Task: estimate the r²SCAN result for tetragonal Tl2KCsSe4 (No. 79).
Answer: V/N 32 Å^3/atom

Q: What does HLE17 give for hexagonal Co2Ir3Mo (No. 187)?
A: The average DOS within approximately ±0.2 eV of the Fermi level is 0.733 states/eV per atom, the spin polarization near the Fermi level is -31.98 % and the maximum site-projected spin moment is 1.922 Bohr magnetons.

Q: What does PBEsol give for monoclinic PdPtCo6 (No. 8)?
A: The magnetic moment per atom is 1.4 μB per atom.

Task: estimate the r²SCAN+rVV10 result for trigonal NiCoCl6 (No. 162) (remark: doubtful: the average over energy may be far from the value at the Fermi level itself, and can even change the other way).
Answer: average DOS within approximately ±0.2 eV of the Fermi level 0.463 states/eV per atom

Task: estimate the M06-2X result for AlSiSb (P3m1) (+3% biaxial strain in the (11-20) plane).
Answer: computed minimum direct band gap 2.175 eV

Task: estimate the PET-OMAD-S (machine-learned potential) result for tetragonal GaSc5P6 (No. 123).
Answer: compression modulus 95 GPa

Q: What does PET-OMat-S+D3(BJ) (machine-learned potential) give for hexagonal MoS2 (No. 187) (-1.5% equibiaxial strain in (0001))?
A: The energy relative to the unstrained structure is 6.609 meV atom⁻¹ and the average of the two in-plane principal stresses (tension taken as positive) is -3.951 GPa.

Q: What does PBEsol give for tetragonal NbNiGe2 (No. 129) (alternating spin-up and spin-down (001) planes)?
A: The magnetic moment per atom is 0.0 μB per atom.

Q: What does MACE-MPA-0 (machine-learned potential) give for tetragonal PtCoFe14 (No. 139)?
A: The V/N is 12 Å^3/atom.

Q: What does PET-OMat-S (machine-learned potential) give for tetragonal Ni3Co3Fe (No. 107)?
A: The formation energy is 0.0 eV per atom.

Q: What does DD-RSH-CAM give for C16H15 (P-1)?
A: The computed minimum direct band gap is 2.261 eV.

Task: estimate the HSE06 result for monoclinic CaPb2B2Se6 (No. 12).
Answer: formation energy -0.6 eV per atom